Computed values

crystal & case & method & remark & Hf 4f7/2 binding energy shift relative to the substrate peak [eV] \\
\hline
HfO$_{2}$(001) (monoclinic, clean surface) & surface Hf atom (bonded to 6 O; 0.8 Å below the adsorbate-free surface's top heavy atom) beside intact adsorbed Si2H6, 0.95 nm⁻² coverage & PBEsol ΔSCF on r²SCAN+rVV10 geometries & its lab check passed, but had no case like this; the surface is metastable, as it has a lower form; at best metastable, as a reacted form is lower; a bond of the surface opens; less sure for a transition metal in a compound & 0.10 \\